Calculated properties

- monoclinic Si5C3Ge2 [Cm, No. 8], Ga dopant on a Si site (GaSi) (site 5 of 5), 10% Ga: optB88-vdW density of states within about 0.4 eV of the Fermi level 0.115 states/eV per atom
- Ru2Pt [R32]: DFT-PBEsol density of states within about 0.4 eV of the Fermi level 1.133 states/eV per atom
- MnFe2Co [P4mm], Ti substituting for Mn, 25% Ti: DFT-r2SCAN (remark: doubtful) density of states within about 0.4 eV of the Fermi level 0.644 states/eV per atom, spin polarisation near the Fermi level 5.81 %, net spin moment of the cell 32.54 μB, largest spin moment on one atom 2.827 μB
- cubic gold diantimonide [Pa-3, No. 205], Zn dopant on an Au site (ZnAu), 25% Zn: PBE+D3(BJ) density of states within about 0.4 eV of the Fermi level 0.389 states/eV per atom